Computed values

When LuScMn2Ru2Si4 in C222 is calculated with HSE06, the theoretical electronic band gap is 0.00 eV.
When a 2D form of InSbGeTe4 in R3m (1 layer) is calculated with r²SCAN+rVV10, the E_f is -0.14 eV per atom.
When SrCaSb2O2Se3 in Cm is calculated with SCAN, the E_f is -1.66 eV per atom.
When In4AlP2Sb3 in Imm2 is calculated with HISS+SOC, the theoretical direct band gap is 0.797 eV.
When Sc3Al3N2O6 in C2/m is calculated with RS-DDH, the theoretical largest eigenvalue gap in the neighborhood of the Fermi level is 4.949 eV and the theoretical occupied-unoccupied gap is 4.949 eV.
When Ba2ScO4 in I4/mmm is calculated with LDA (remark: doubtful: it includes the strain energy of another functional's geometry), the E_f is -3.15 eV per atom.
When GaAl4PSb4 in Imm2 is calculated with HSE06, the theoretical electronic band gap is 1.13 eV.
When Cd3ZnS3Te in P1 is calculated with HISS, the theoretical largest eigenvalue gap in the neighborhood of the Fermi level is 1.803 eV and the theoretical occupied-unoccupied gap is 1.803 eV.
When Hf6C5 in R-3m is calculated with AM05, the electronic density of states near the Fermi level (within about 0.4 eV) is 0.402 states/eV per atom.
We ran HSE06 on Ga substituting for Pb in PbO2 in Pnma (1 in 8) and found that its electronic density of states near the Fermi level (within about 0.4 eV) is 0.507 states/eV per atom.
We ran r²SCAN+SOC on Pb substituting for Sn in La5Ir2Sn in Fmmm (1 in 4) and found that its substitution energy is 0.14 eV.
We ran PBEsol on La2Fe2Al2C(010) surface in C2/m (6.3 Å film) and found that its vacuum work function is 3.71 eV.
We ran r²SCAN on Ti3V2N4 in C2/m and found that its E_f is -1.63 eV per atom.
We ran HISS on InGaF6(11-20) surface in R-3 (12.9 Å film) and found that its CBM depth below vacuum is 5.50 eV.
We ran r²SCAN+D3(BJ)-ATM on Mg4GaSn(101) surface in P4/mmm (15.2 Å film) (remark: doubtful) and found that its electronic density of states near the Fermi level (within about 0.2 eV) is 0.362 states/eV per atom.
We ran HSE06 on KAgSiF6 in P312 and found that its theoretical largest eigenvalue gap in the neighborhood of the Fermi level is 5.371 eV and its theoretical occupied-unoccupied gap is 5.371 eV.